Computed values

Calculations on hexagonal LaMgGa in No. 189 (r2SCAN-relaxed structure) with r2SCAN + spin-orbit coupling + Boltzmann transport with a constant mean free path (remark: the same calculation in r2SCAN missed its lab check; so anisotropic that a polycrystal's value can lie far from the mean) yield a low-field ordinary Hall constant at 295 K for a field applied along the a direction (positive if hole-like) of -108 ×10⁻¹⁰ m³/C, an ordinary Hall resistivity per unit field ρ_H/B at 295 K for weak B along c (negative for electron-like conduction) of 105 ×10⁻¹⁰ m³/C and an orientationally averaged weak-field ordinary Hall coefficient at 295 K of -37.0 ×10⁻¹⁰ m³/C.
Calculations on initially bare bixbyite-type Y2O3(111) after O → 2 Cl exchange at 1.5 O sites per nm² (1.94 nm^2 surface supercell) with RPBE//r2SCAN+rVV10 yield a vacuum level shift relative to the unmodified surface, referenced to the electrostatic potential deep in the slab of 0.94 eV.
Calculations on tBuNH2 adsorbed on bare Cu(111) (coverage 1.14 per nm², intact) with r2SCAN+rVV10 yield a substrate deformation energy E_def,sub of 0.09 eV, an adsorbate strain energy (distortion/interaction analysis) of 0.04 eV, an interaction energy (E_int) of the distorted fragments, adsorbate and surface of -1.23 eV and a ΔE_c,nl on adsorption (nonlocal dispersion term) of -0.42 eV.
With r2SCAN+rVV10, we obtain for one Ne atom in amorphous SiO2 with one OH group to six Si (modelled as Si36O75H6) (at one cell's lowest site, centred 2.92 Å from the nearest atom of the undisturbed glass, closest contact Ne to O 2.94 Å, at rest) (remark: the glass is a bond-switching model) a Bader topological charge of Ne of -0.02 e, a largest single-atom displacement of the glass network of 0.03 angstrom and a strain energy stored in the glass of 0.00 eV.
With r2SCAN meta-GGA, we obtain for an O atom (bonded to 2 In, 1 Ga and 1 Zn; 3.78 Å from the defect) at interstitial H (charge -1; as H on metal; nearest metals Zn at 1.8 Å, Ga at 1.8 Å, In at 2.1 Å, In at 2.7 Å and Zn at 3.1 Å) in InGaZnO4 in the amorphous phase (remark: not checked against measurements; a learned potential made the glass; usually not the lowest form at this charge; without the cell's charged background, about 0.2 eV higher per unit of positive charge; with the core hole its sign may differ) an initial-state O 1s core-level binding energy shift relative to the O average in the defect-free film of -0.10 eV and a defect-induced initial-state shift in the O 1s binding energy of the same atom of -0.27 eV.
Calculations on AlB2-type lutetium diboride in No. 191 (r2SCAN-relaxed structure) with r2SCAN + spin-orbit coupling + Boltzmann transport with a constant mean free path (remark: the same calculation in r2SCAN missed its lab check) yield a Hall carrier density at 295 K from the absolute value of the average Hall coefficient of 81.6 ×10²² cm⁻³ and a Hall mobility per nanometre of carrier mean free path (T = 295 K) of 0.0702 cm² V⁻¹ s⁻¹.
With HSE06 hybrid DFT, we obtain for interstitial Mo in InAl7N8 in Cm (an ordered alloy) (remark: a lower state may be missing; less sure for a partly filled d or f shell; the host's gap may be too narrow; this method missed its lab check) a (4+/3+) defect level above the top of the valence band of 0.65 eV, a (4+/3+) defect level below the bottom of the conduction band of 3.90 eV, a (3+/2+) defect level above the top of the valence band of 1.75 eV, a (3+/2+) defect level below the bottom of the conduction band of 2.80 eV, a (2+/+) defect level above the top of the valence band of 2.67 eV and a (2+/+) defect level below the bottom of the conduction band of 1.88 eV.
With harmonic transition-state theory on rev-vdW-DF2, we obtain for the surface reaction CHC(ads) → CH(ads) + C(ads) on oxygen-covered Ru(0001) (3.9 O atoms/nm²) (cell cross-section 1.02 nm^2) (remark: this method missed its lab check on clean surfaces' barriers) a decadic logarithm of the forward rate coefficient in s⁻¹ at 200 °C of 0.1, a decadic logarithm of the forward rate coefficient in s⁻¹ at 300 °C of 2.3, a decadic logarithm of the forward rate coefficient in s⁻¹ at 400 °C of 3.9 and a log10 of the site-normalized backward rate constant in s⁻¹ at unit coverages, 300 °C of 4.7.
With ωB97M-V/C-PCM//B3LYP-D4, we obtain for the aqueous oxidation of the Si-Si bond of Si(OSiH3)3-SiH3 (a cluster model of silicon under its native oxide) by HO2⁻ (reactants plus 3 explicit H2O, etchant conc. 1 M, multistep oxidative route) (remark: this method missed its lab check; no saddle was found, so a constrained structure stands in for it) an activation free energy from the separated reactants to the first transition state (Si–O bond formation) at 25 °C of 37.6 kJ/mol.
With HISS, we obtain for an O vacancy with added H near the interface of HfO2/SiO2 on Si0.75Ge0.25(001) strained to Si (in amorphous SiO2, 0.1 Å from interface 1, where SiO2 meets the top (001) surface of Si0.75Ge0.25) (remark: one site in one model; a metastable level in HSE06; the same calculation in HSE06 missed its lab check) a defect transition level (+1/0) above E_V of Si0.75Ge0.25 of 0.77 eV and a defect transition level (0/-1) above E_V of Si0.75Ge0.25 of 0.88 eV.
Calculations on ferroelectric t-PbTiO3(001) (P4mm) between (001)-oriented palladium plates with no voltage across them (17 cation planes thick, ending in PbO, fcc Pd strained to fit the film, abrupt single-domain model, planes counted from the interface that the polarization points away from) with r2SCAN+rVV10 (remark: not checked against measurements) yield a mean net Bader charge on the cations of cation layer 13 of 1.43 e, a mean net Bader charge on the cations of cation layer 14 of 2.30 e, a mean net Bader charge on the cations of cation layer 15 of 1.43 e, a mean net Bader charge on the cations of cation layer 16 of 2.29 e and a mean net Bader charge on the cations of cation layer 17 of 1.13 e.
With r2SCAN + spin-orbit coupling + Boltzmann transport with a constant mean free path, we obtain for Pd2Ga in Pnma (r2SCAN structure, axes b < a < c) (remark: the same calculation in r2SCAN missed its lab check) a low-field ordinary Hall constant at 295 K for a field applied along the a direction (positive if hole-like) of 0.782 ×10⁻¹⁰ m³/C, an ordinary Hall coefficient for B ∥ b and ω_cτ ≪ 1 at 295 K (R_H < 0 for electrons) of 0.111 ×10⁻¹⁰ m³/C, an ordinary Hall resistivity per unit field ρ_H/B at 295 K for weak B along c (negative for electron-like conduction) of 1.46 ×10⁻¹⁰ m³/C and an orientationally averaged weak-field ordinary Hall coefficient at 295 K of 0.785 ×10⁻¹⁰ m³/C.
Calculations on Ta(CO)* → Ta* + CO* on the Al-terminated (110) surface of Al3Ta with RPBE//rev-vdW-DF2 yield a reaction barrier measured from the adsorbed reactant of 1.45 eV.
With r2SCAN meta-GGA, we obtain for an O atom (bonded to 3 Ga; 3.78 Å from the defect) at an O vacancy holding one H (charge -1; as H on metal; the missing O was bonded to 3 Ga; nearest metals Ga at 1.3 Å, Ga at 1.6 Å, Ga at 2.6 Å, Ga at 3.5 Å and Ga at 3.5 Å) in Ga2O3 in the amorphous phase (remark: such values missed their lab check; a learned potential made the glass; metals trap two of the electrons, and in HSE06 such forms are almost never as stable as charge +1) a NQCC C_Q for ¹⁷O of 4.97 MHz and an EFG tensor asymmetry of 0.52.
Calculations on the interface formed by two C54-structured TiSi2 (001) surfaces separated by a layer of nitrogen (6.8 atoms/nm²) (close-packed rows parallel across the stack, lowermost layer listed first, axes a, b, c in order of increasing length) with r2SCAN meta-GGA (remark: this method missed its lab check; an idealized interface) yield a work of separation W_sep at the weakest plane of 2.22 J/m2.
With optB88-vdW//rev-vdW-DF2, we obtain for PF(ads) on CoSi2(111) with Si termination (remark: the same calculation in rev-vdW-DF2 missed its lab check) a reaction energy to form it from the gases HF, PH3 and H2 of -1.02 eV.
With DLPNO-CCSD(T)/CBS//B3LYP-D4 plus ωB97M-V/SMD solvation with no outer waters, we obtain for the aqueous-phase conversion of [Ga(H2O)6]³⁺ to [Ga(C3H2O4)(H2O)4]⁺ by uptake of C3H2O4²⁻ and loss of 2 H2O (ligand, in any protonation state: malonate) (remark: the same calculation in ωB97M-V/SMD missed its lab check; the method's mean absolute error on like measurements is 9.5 log units) a log10 K_assoc at T = 25 °C of 28.0.
With LAK on r2SCAN geometries, we obtain for a Zn atom (neighbours O at 1.90, 1.92, 2.02 and 2.15 Å; nearest metal Zn at 2.92 Å; 2.46 Å from the defect) at interstitial H (charge +1; as a hydroxyl; nearest metals Zn at 2.3 Å, Zn at 2.5 Å, Ga at 2.5 Å, In at 2.9 Å and Ga at 3.0 Å) in amorphous In-Ga-Zn-O (In:Ga:Zn = 1:1:2) (remark: such values missed their lab check; a learned potential made the glass) an electric quadrupole interaction constant C_Q(⁶⁷Zn) of -27.6 MHz and an EFG tensor asymmetry of 0.74.
With r2SCAN molecular dynamics, we obtain for one impact of a neutral 50 eV Ar atom on W(110) without adsorbates (θ = 0° from the surface normal, impact parameter b = 0.87 Å (W, top layer) and 0.84 Å (W, depth 2.1 Å), T_slab = 0 K, depth = 0 at the topmost host atom, negative above) (remark: one trajectory, not a mean) a projectile depth d(t = 24 fs) of -0.91 angstrom, a projectile depth d(t = 30.2 fs) of -0.76 angstrom, a projectile depth d(t = 44.3 fs) of -1.35 angstrom, a projectile depth d(t = 56.2 fs) of -2.47 angstrom, a projectile depth d(t = 62 fs) of -3.03 angstrom and a projectile depth d(t = 73.5 fs) of -4.16 angstrom.
With r2SCAN+rVV10, we obtain for an F atom (bonded to N of the surface) of reacted F2 (split into FH2N (with NH2 from the slab, with no bond to the surface) and F (on Si)) on β-Si3N4(0001) (6.0 NH2/nm², 6.0 NH/nm²) (adsorbed at a surface density of 0.67 × 10¹⁴ per cm²) (remark: other products may be lower) a F–N(surf) bond length of 1.45 angstrom and a height above the topmost non-hydrogen atom of the adsorbate-free surface of 1.7 angstrom.
Calculations on interstitial Al in amorphous Si2N2O (charge state 0, ground-state site in each structural model, averaged over models) with r2SCAN+rVV10 on r2SCAN geometries (remark: not checked against measurements; a learned potential made the glass; charge or spin leaves the guest in some cells; the guest binds to a flaw of the glass in some cells; the glass settled further in some cells) yield a solution energy relative to bulk Al of -0.07 eV and a solution energy relative to a free Al atom of -3.81 eV.
Calculations on the acid-hydrolytic rupture of the Si–N linkage of Si(NH2)3-NHSi(OH)3 (a molecular model of silicon nitride) by H3O⁺ in aqueous media (associative attack at 1 molar etchant, with 3 more water molecules included explicitly) with B3LYP-D4/C-PCM (remark: this method missed its lab check; probably overstates the barrier, as another protonated group would leave first; ωB97M-V's Si-N barriers are far below those from measured etch rates) yield a Gibbs free energy rise ΔG (25 °C, between the two barrier-defining points of ωB97M-V) of 62.6 kJ/mol.
With HSE06 (partly with r2SCAN force constants) + T-matrix and Boltzmann transport, we obtain for Bi_Si in zincblende GeSi (ordered approximant, net defect charge +1 e, 1×10²⁶ defects/m³, e-ph scattering omitted) (remark: the same calculation in r2SCAN missed its lab check on dopants that give free carriers; from a small supercell, whose images affect the defect strongly; the real, disordered material conducts heat much less well) a reduction in lattice thermal conductivity at 300 K of 69 % and a defect contribution to the thermal resistivity at 300 K of 17 m K/kW.
Calculations on the Si vacancy on Si-terminated MnP-type NiSi(101) (top atoms shifted to the lowest form found in the cut's own cell) with PBEsol + transition-state theory with r2SCAN vibrations (remark: the same calculation in r2SCAN missed its lab check on pure metals' adatoms; a lower path may exist; this form of the face wouldn't be stable in equilibrium) yield a log10[D_d (cm²/s)] across [010] at T = 300 °C of -17.8, a log10 surface mass diffusivity δD [cm³/s], stoichiometric crystal, across [010], 100 °C of -44.8, a log10 surface mass diffusivity δD [cm³/s], stoichiometric crystal, across [010], 300 °C of -33.0 and a log10 surface mass diffusivity δD [cm³/s], stoichiometric crystal, across [010], 400 °C of -29.7.